clean (0001)-oriented α-Al2O3 slab, etch step HCl(g) → Cl (on 1 Al) + H (on 1 O) (HCl splitting its H-Cl bond, starting over Al and O), surface area of 1.37 nm² per cell by rev-vdW-DF2//r2SCAN+rVV10 (remark: not checked against measurements) -> ΔE from the separated reactants to the product -2.06 eV
amorphous In-Ga-Zn oxide (In:Ga:Zn = 10:1:1), Ga atom (bonded to 4 O; 2.74 Å from the defect) at interstitial H (charge +1; as a hydroxyl; nearest metals In at 2.5 Å, In at 2.7 Å, Ga at 2.7 Å, In at 2.8 Å and In at 2.9 Å) by LAK on r2SCAN geometries (remark: such values missed their lab check; a learned potential made the glass; includes a lasting rearrangement of the glass) -> ⁷¹Ga quadrupolar coupling constant C_Q -15.1 MHz
free-standing (010) slab of polar orthorhombic (Pca21) ZrO2 with 6 cation layers, polar axis ∥ c, surface O-to-F exchange (2 F per O) at a coverage of 1 exchanged O per 27 Å² on each face by LDA on r2SCAN+rVV10 geometries (remark: not checked against measurements) -> surface energy γ (mean of both faces, relative to the crystal and free HF and H2O at 0 K) 0.4 J m⁻², E − E_ref (ref.: bulk monoclinic P21/c with isolated HF and H2O at 0 K) 151.0 meV per cation, parent bulk phase energy with the monoclinic (P21/c) bulk set to zero 40.1 meV per cation, formation energy of the F-substituted slab from the clean slab and HF with loss of H2O, per O replaced by 2 F (negative if favourable) -2.563 eV, absolute value of the vacuum-level discontinuity across the film 0.00 eV
YPdGa2 in Cmcm, r2SCAN-relaxed structure, a < c < b by LAK -> ρλ along the a axis at constant λ 14.2 ×10⁻¹⁶ Ω m², (ρ₀λ)_b, constant mean free path 17.6 ×10⁻¹⁶ Ω m², c-axis ρ₀λ figure of merit in the constant-mean-free-path approximation 16.1 ×10⁻¹⁶ Ω m², ρλ product (constant mean free path, from the direction-averaged conductivity) 15.8 ×10⁻¹⁶ Ω m²
amorphous InGaZnO4 (cooled at 3 K/ps), O atom (neighbours Ga at 1.87 Å (which has 4 O), Zn at 1.98 Å (4 O), In at 2.14 Å (5 O), Ga at 2.20 Å (5 O); 2.88 Å from the defect) at an O vacancy holding one H (charge 0; as H on metal; the missing O was bonded to 3 In; nearest metals In at 2.1 Å, In at 2.1 Å, In at 2.2 Å, Zn at 2.9 Å and Ga at 3.5 Å) by LAK on r2SCAN geometries (remark: a learned potential made the glass; it may ionize in a larger cell; this form is never the stable one in HSE06) -> s-channel spin population in the atom's projector augmented-wave sphere 0.004 electrons, p-electron spin moment of the atom within its PAW sphere 0.030 electrons
Al–ligand bond cleavage on Al-terminated Al3Ti(110) (Al(CH3CH(CH2)CH3)Cl* → AlCl* + CH3CH(CH2)CH3*) by rev-vdW-DF2 -> dTS(Al-C), breaking bond 2.56 angstrom, ν‡ (magnitude of the imaginary frequency, fixed slab) 42 cm^-1, net Bader charge of the adsorbate at the transition state -0.87 e, zero-point energy contribution to the forward activation barrier -0.01 eV
ferroelectric orthorhombic (Pca2_1) HfO2 with 1.56% uncompensated oxygen vacancies (per O site), pseudomorphic to the polar phase's (001) plane biaxially strained by -2%, adopting its own minimum-energy orientation, Hf32O63 cell by HSE06 on r2SCAN+rVV10 geometries (remark: not checked against measurements) -> top of the occupied states relative to that of the polar orthorhombic Pca2_1 film, anion-aligned 0.02 eV, CBM position referenced to the CBM of the polar Pca21 film, using anion alignment -0.07 eV
Si-terminated (0001) surface of 4H-SiC with one hydrogen atom adsorbed on each terminal Si, Xe atom (no bond to the surface) of reacted XeF2 (split into Xe (with no bond to the surface), HF (with H from the slab, with no bond to the surface) and F (on Si)), coverage 1.02 × 10¹⁴ cm⁻² by r2SCAN ΔSCF on r2SCAN+rVV10 geometries (remark: not checked against measurements; other products may be lower) -> EB(Xe 3d5/2) − EB(Xe 3d5/2 of Xe bonded to 2 F in gas-phase XeF2) -4.47 eV, initial-state component of the Xe 3d5/2 binding energy shift with respect to Xe coordinated by 2 F atoms in gaseous XeF2 -3.60 eV, Xe 3d5/2 core-level shift minus its initial-state part, relative to Xe bonded to 2 F in gas-phase XeF2 -0.87 eV
amorphous SiO2 with 4.1 OH per nm², reaction O-H* + MoCp2H2 → O-MoH(C5H5)2* + H2 (MoCp2H2 = bis(cyclopentadienyl)dihydridomolybdenum) at a full inhibitor layer of bis(dimethylamino)dimethylsilane (bound by SiMe2(NMe2)2 + H* → SiC4H12N* + C2H7N; 2.1 per nm²), less one molecule per cell,, 1.45 nm² cell by rev-vdW-DF2//r2SCAN+rVV10 (remark: not checked against measurements; one patch of a glass that a learned potential made; the reference layer relaxed to a lower form; the slab has a lower form) -> ΔE_rxn (separated reactants → adsorbed products) -0.17 eV, reaction energy including product desorption, relative to the separated reactants -0.08 eV
gas-phase electron-impact dissociative ionization YCl2Br + e⁻ → Cl⁺ + YClBr + 2e⁻ by CCSD(T)//ωB97X-D3(BJ) (remark: not checked against measurements) -> reaction threshold energy from thermochemistry at 0 K 18.21 eV
otherwise H-covered Si(001)-2×1, band of the wag of BH2 bonded to two Si (one mode per cell) at the reacting site after the step B2H6(g) → BH3* + BH3(g) (at the two atoms of one dimer (bare Si and bare Si)), 2.4 nm² cell by PBEsol (remark: the product may have lower forms) -> ω_harm 738 cm^-1
dissociative electron attachment to gas-phase C2F5Br yielding C2F5⁻ + Br, parent molecule: bromopentafluoroethane by B2GP-PLYP-D3(BJ)//ωB97X-D3(BJ) (remark: not checked against measurements) -> reaction threshold energy from thermochemistry at 0 K 1.01 eV
MoO2(NH)Br2* dissociation to MoO2(NH)Br* and Br* on the Mo/N termination of β-Mo2N(001) by harmonic transition-state theory on optB88-vdW//rev-vdW-DF2 (remark: the same calculation in rev-vdW-DF2 missed its lab check on barriers; the program warned about an electronic state) -> log10(k_rev/s⁻¹) at 300 °C, per site at unit coverages 1.1
silicon–hydrogen bond hydrolysis by liquid water for silicon modeled as a SiH(SiH3)2-H cluster, +4 explicit H2O, pure H2O, associative by ωB97M-V/C-PCM//B3LYP-D4 (remark: this method missed its lab check; the change with temperature is unreliable) -> log10 of the per-bond transition state theory rate in s⁻¹ at 80 °C in pure H2O -8.8, log10 of the per-bond transition state theory rate in s⁻¹ at 160 °C in pure H2O -6.6
NaBi in P4/mmm, r2SCAN structure by HSE06 + Boltzmann transport with a constant mean free path (remark: the same calculation in r2SCAN missed its lab check; without dispersion, so weakly bound layers or chains may lie too far apart; the lattice has imaginary phonons at 295 K in one or more functionals; so anisotropic that a polycrystal's value can lie far from the mean) -> 295 K Hall concentration (unsigned, from the mean Hall coefficient) 3.46 ×10²² cm⁻³, carrier Hall mobility normalised to a mean free path of 1 nm at 295 K 1.41 cm²/Vs
Si0.5Ge0.5(100)-(2×1) slab with every dimer atom bonded to a single Cl, etch step (*Si)GeCl3 → *SiCl + GeCl2(g) (GeCl2 leaving; once the site has reacted with 2 Cl2), Ge site with initial d(Ge–Cl) = 2.17, 2.17, 2.17 Å and d(Ge–Si) = 2.52 Å, 1.22 nm² supercell by r2SCAN+rVV10 (remark: not checked against measurements; includes the strain of a crowded layer; one random arrangement of the alloy) -> reaction energy (to separated products), optimal site found -0.21 eV, surface reaction energy before product desorption -0.51 eV
bixbyite In2O3 in Ia-3, Mg on In's site, charge +1, spin 1, on the In site with 6 O at a mean 2.19 Å, about C1 symmetry, nucleus: In with 5 O at 2.09 to 2.20 Å, 3.7 Å from the atom with the most spin by HSE06 (remark: a lower, rearranged state exists) -> NQCC of ¹¹⁵In -119 MHz, quadrupolar asymmetry parameter ηQ 0.53, Voronoi spin population of the atom -0.004 electrons, net s-electron spin within the atom's projector augmented-wave sphere -0.007 electrons, atomic p spin population ρp (PAW sphere) -0.006 electrons, d-projected spin magnetization within the atom's PAW sphere 0.005 electrons
the aqueous cleavage of the Si-N bond of SiF2-NH in the ring SiF2NH(SiH2NH)2 (a cluster model of silicon nitride) by acid hydrolysis with H3O⁺, 3 further explicit waters, etchant at 1 mol/L, associative path by PBE0-D3(BJ)/SMD//B3LYP-D4 (remark: this method missed its lab check; in ωB97M-V/SMD it lies below a neighboring minimum, so is no barrier from that side) -> relative free energy of the second transition structure (H transfer) at 25 °C, with the sum of the isolated reactants set to zero 47.7 kJ mol⁻¹, Gibbs free energy change at 25 °C from the separated reactants to transition state 4 (H-transfer step) 18.8 kJ mol⁻¹, Gibbs energy of the sixth transition state relative to the separated reactants (2 H transfers, 25 °C) -1.1 kJ/mol
surface reaction C2H2_ads → CHC_ads + H_ads on single-crystal Ru(0001) by harmonic transition-state theory on RPBE//rev-vdW-DF2 -> log10(kf/s⁻¹) at 200 °C 6.6, log10(kf/s⁻¹) at 300 °C 7.8, log10(kf/s⁻¹) at 400 °C 8.7, log10(k_rev/s⁻¹) at 300 °C, per site at unit coverages 6.9, log₁₀ of the surface reaction probability per collision from the gas phase at 300 °C 0.0
fluorite-type PtIn2 by PBEsol + Boltzmann transport (remark: the same calculation in r2SCAN missed its lab check) -> phonon-limited electrical resistivity at 295 K 5.57 micro-ohm cm, phonon-limited electrical resistivity at 373 K 7.10 micro-ohm cm, phonon-limited electrical resistivity at 673 K 12.9 micro-ohm cm
[Y(H2O)8]³⁺(aq) + H3SiO4⁻(aq) ⇌ [Y(H3SiO4)(H2O)7]²⁺(aq) + H2O, ligand, in any protonation state: silicate by PBE0-D3(BJ)/SMD//B3LYP-D4 with no outer waters (remark: the same calculation in ωB97M-V/SMD missed its lab check; the method's mean absolute error on like measurements is 8.8 log units) -> decadic logarithm of the complexation constant at 25 °C 12.7
sinoite (Si2N2O), N_{O}-V_{O} complex, charge 0, spin 1/2, about Cs symmetry, nucleus: N with 3 Si at 1.72 to 1.73 Å, 2.74 Å from the atom with the most spin, mean of 2 alike by PBEsol on HSE06 geometries -> isotropic ¹⁴N hfcc 0.82 MHz, dipolar hyperfine coupling T of ¹⁴N (A∥ = A_iso + 2T) 2.82 MHz, ¹⁴N NQCC -1.73 MHz, Voronoi spin population of the atom 0.051 electrons
gaseous W(OMe), name: methoxotungsten by PBE0-D3(BJ)//ωB97X-D3(BJ) (remark: a ground state's spin is unsure) -> electronic energy difference (sextet minus quartet) -0.22 eV
adlayer of Cp on Al/Ni-terminated NiAl(110), in-plane cell area 0.94 nm² by r2SCAN+rVV10//rev-vdW-DF2 (remark: not checked against measurements) -> average formation energy per adsorbate at a coverage of 1.1 nm⁻², relative to gas-phase CH4 and H2 5.90 eV, average formation energy per adsorbate at a coverage of 2.1 nm⁻², relative to gas-phase CH4 and H2 5.98 eV, average formation energy per adsorbate at a coverage of 3.2 nm⁻², relative to gas-phase CH4 and H2 6.28 eV, average formation energy per adsorbate at a coverage of 4.3 nm⁻², relative to gas-phase CH4 and H2 6.39 eV, average formation energy per adsorbate at a coverage of 5.3 nm⁻², relative to gas-phase CH4 and H2 7.07 eV